DFT results

When a surface O atom (bonded to 2 Al, and to Al of the adsorbate; 0.3 Å below the adsorbate-free surface's top heavy atom) beside intact adsorbed AlCl3 on clean surface of Al2O3 in the amorphous phase (at a coverage of 0.90/nm²) is calculated with r²SCAN+rVV10 (remark: one small patch, and a learned potential made the glass; partly dissociated, with a bond stretched by over 18%; a bond of the surface opens), the minimum O–Al bond length is 1.75 angstrom, the maximum O–Al bond length is 1.89 angstrom and the surface–adsorbate O–Al bond length is 1.82 angstrom.